Simulation summary

r2SCAN+rVV10 gives triclinic C9H8ClNO3 (space group P-1) a calculated band gap of 3.23 eV. r2SCAN predicts that Y2PtSi (space group Amm2) has a colour CIELAB (L*) of 77, a colour CIELAB (a*) of -1, a colour CIELAB (b*) of 4 and a colour CIELAB (C*) of 4. r2SCAN predicts that orthorhombic BaAu3Ga2 (space group Cmcm) has a shear modulus of 21.1 GPa, a Young's modulus of 57.6 GPa, a Poisson ratio of 0.37, a density of 10.9 g/cm³, a hydrostatic bulk modulus of 72.4 GPa and a universal anisotropy index of 0.57. r2SCAN+rVV10 predicts that monoclinic La5Se5S2 (space group C2/m) (remark: metallic, and in good metals electrons carry most of the heat) has a bulk over shear modulus of 2.30, a longitudinal sound speed of 4.32 km/s, a transverse sound speed of 2.27 km/s, a mean sound speed of 2.54 km/s, a Debye temperature of 246 K and a minimum lattice thermal conductivity of 0.52 W/(m K). r2SCAN gives La2RhCu2 (space group C2/m) a states at the Fermi level of 0.67 per eV per atom. r2SCAN+rVV10 shifted to the HSE06 gap predicts that LiAgNpCl6 (space group P-31c) has a refractive index at 589 nm (across c) of 1.96 and a refractive index at 589 nm (along c) of 1.95. r2SCAN predicts that monoclinic BaWN3 (space group C2) has a hole mass (at 4° from the normal to the bc plane) of 0.67 m_e, a hole mass (at 4° from c) of 3.0 m_e and a hole mass (along b) of 4.2 m_e. r2SCAN predicts that tetragonal Sc3Si (space group P4_2/n) has a field gradient Vzz (Si) of -0.86 ×10²¹ V/m² and a field gradient's asymmetry (Si) of 0.63.